Formula  Symmetry  Case  Functional  Remark  Result
α-quartz silica  No. 154  C atom occupying a Si lattice site neighboring a Na interstitial, charge 0, spin 1/2, about C1 symmetry, nucleus: O with 1 C at 1.38 Å, 1 Si at 1.65 Å and 1 Na at 2.28 Å, 1.38 Å from the atom with the most spin  HSE06  -  isotropic ¹⁷O HFCC -12.1 MHz; anisotropic part b of the ¹⁷O hyperfine interaction (A∥ = a_iso + 2b) -15.2 MHz; quadrupolar coupling constant χ of oxygen-17 -9.02 MHz; nuclear quadrupole coupling asymmetry η 0.52; Voronoi spin population of the atom 0.079 electrons; atomic s spin population ρs (PAW sphere) 0.002 electrons
monoclinic HfO2  P21/c  Ti on Hf's site next to interstitial F, charge -2, spin 1/2, about C1 symmetry, nucleus: O with 1 Ti at 1.97 Å and 2 Hf at 2.05 to 2.08 Å, 1.97 Å from the atom with the most spin  PBEsol on HSE06 geometries  -  isotropic ¹⁷O HFCC 3.70 MHz; anisotropic part b of the ¹⁷O hyperfine interaction (A∥ = a_iso + 2b) -0.44 MHz; quadrupolar coupling constant χ of oxygen-17 -1.13 MHz; Voronoi spin population of the atom -0.001 electrons
theta-Al2O3  C2/m  N on O's site next to a vacancy of Al, charge -1, spin 1/2, on the Al site with 4 O at a mean 1.77 Å and the O site with 3 Al at a mean 1.79 Å, about C1 symmetry, nucleus: O with 3 Al at 1.76 to 1.89 Å, 3.12 Å from the atom with the most spin  DD-PBE0 on HSE06 geometries  this charge is never the stable one  isotropic ¹⁷O HFCC -4.19 MHz; anisotropic part b of the ¹⁷O hyperfine interaction (A∥ = a_iso + 2b) -2.42 MHz; quadrupolar coupling constant χ of oxygen-17 2.75 MHz; Voronoi spin population of the atom 0.014 electrons
monoclinic zirconia  -  Al atom occupying a Zr lattice site neighboring a Ta atom occupying a Zr lattice site, charge -1, spin 1/2, about C1 symmetry, nucleus: O with 3 Zr at 2.14 to 2.26 Å and 1 Ta at 2.21 Å, 2.21 Å from the atom with the most spin  HSE06  -  isotropic ¹⁷O HFCC 3.29 MHz; anisotropic part b of the ¹⁷O hyperfine interaction (A∥ = a_iso + 2b) -2.31 MHz; quadrupolar coupling constant χ of oxygen-17 -1.52 MHz; nuclear quadrupole coupling asymmetry η 0.49; Voronoi spin population of the atom 0.035 electrons; Np↑ − Np↓ in the atom's PAW sphere -0.001 electrons
rutile germanium dioxide  No. 136  Ag atom occupying a Ge lattice site, charge 0, spin 1/2, about D2h symmetry, nucleus: O with 2 Ge at 1.86 to 1.90 Å and 1 Ag at 1.97 Å, 1.97 Å from the atom with the most spin, mean of 4 alike  r2SCAN on HSE06 geometries  in a test radical the isotropic part was over 25% off the all-electron value  isotropic ¹⁷O HFCC -21.4 MHz; anisotropic part b of the ¹⁷O hyperfine interaction (A∥ = a_iso + 2b) -7.05 MHz
cubic Y2O3  Ia-3  Zr on Y's site next to Zr on Y's site, charge -1, spin 1/2, on the Y site with 6 O at a mean 2.28 Å and the Y site with 6 O at a mean 2.28 Å, about C1 symmetry, nucleus: O with 1 Zr at 2.16 Å and 3 Y at 2.25 to 2.32 Å, 2.16 Å from the atom with the most spin  DD-PBE0 on HSE06 geometries  -  isotropic ¹⁷O HFCC -6.82 MHz; anisotropic part b of the ¹⁷O hyperfine interaction (A∥ = a_iso + 2b) -3.73 MHz; quadrupolar coupling constant χ of oxygen-17 -0.84 MHz; Voronoi spin population of the atom 0.059 electrons
ordered Hf0.5Zr0.5O2  No. 7  Ti atom occupying a Hf lattice site neighboring a H interstitial, polar orthorhombic phase, Hf and Zr in alternate (001) planes, charge 0, spin 1/2, about C1 symmetry, nucleus: O with 1 Hf at 2.03 Å, 1 Zr at 2.12 Å, 1 H at 2.14 Å and 1 Ti at 2.15 Å, 2.15 Å from the atom with the most spin  PBEsol on HSE06 geometries  -  isotropic ¹⁷O HFCC 2.91 MHz; anisotropic part b of the ¹⁷O hyperfine interaction (A∥ = a_iso + 2b) -1.35 MHz; quadrupolar coupling constant χ of oxygen-17 1.46 MHz; Voronoi spin population of the atom 0.010 electrons
IGZO (InGaZnO4)  No. 10  Li atom occupying a Zn lattice site neighboring antisite Zn on the Ga sublattice, Ga and Zn ordered in rows, charge +1, spin 3/2, about C1 symmetry, nucleus: O with 1 Ga at 1.92 Å, 1 Li at 2.00 Å and 1 Zn at 2.05 Å, 3.34 Å from the atom with the most spin  PBEsol on HSE06 geometries  -  isotropic ¹⁷O HFCC -7.40 MHz; anisotropic part b of the ¹⁷O hyperfine interaction (A∥ = a_iso + 2b) -24.6 MHz; quadrupolar coupling constant χ of oxygen-17 -6.09 MHz; Voronoi spin population of the atom 0.519 electrons
MgO  Fm-3m  N on O's site next to interstitial H, charge +1, spin 1/2, about Cs symmetry, nucleus: O with 6 Mg at 2.07 to 2.16 Å, 2.93 Å from the atom with the most spin, mean of 2 alike  DD-PBE0 on HSE06 geometries  -  isotropic ¹⁷O HFCC -9.87 MHz; anisotropic part b of the ¹⁷O hyperfine interaction (A∥ = a_iso + 2b) -9.61 MHz; quadrupolar coupling constant χ of oxygen-17 -1.07 MHz; Voronoi spin population of the atom 0.054 electrons
tetragonal SrTiO3  I4/mcm  Mn on Ti's site, charge -1, spin 2, about C1 symmetry, nucleus: O with 1 Ti at 1.93 Å, 1 Mn at 1.95 Å and 4 Sr at 2.62 to 2.87 Å, 1.95 Å from the atom with the most spin  r2SCAN on HSE06 geometries  some of the distortion may be the host's own; in a test radical the isotropic part was over 25% off the all-electron value  isotropic ¹⁷O HFCC -4.52 MHz; anisotropic part b of the ¹⁷O hyperfine interaction (A∥ = a_iso + 2b) 0.98 MHz
β-gallium oxide  -  Zn atom occupying a Ga lattice site neighboring a H interstitial, charge +1, spin 1/2, on the Ga site with 4 O at a mean 1.84 Å, about C1 symmetry, nucleus: O with 3 Ga at 1.86 to 2.01 Å, 2.43 Å from the atom with the most spin  DD-PBE0 on HSE06 geometries  -  isotropic ¹⁷O HFCC -47.2 MHz; anisotropic part b of the ¹⁷O hyperfine interaction (A∥ = a_iso + 2b) -33.3 MHz; quadrupolar coupling constant χ of oxygen-17 2.04 MHz; Voronoi spin population of the atom 0.194 electrons
rutile titanium dioxide  No. 136  Al atom occupying a Ti lattice site neighboring a H interstitial, charge +1, spin 1/2, about C1 symmetry, nucleus: O with 2 Ti at 1.86 to 2.06 Å and 1 Al at 1.90 Å, 2.66 Å from the atom with the most spin  r2SCAN on HSE06 geometries  in a test radical the isotropic part was over 25% off the all-electron value  isotropic ¹⁷O HFCC -8.14 MHz; anisotropic part b of the ¹⁷O hyperfine interaction (A∥ = a_iso + 2b) -6.60 MHz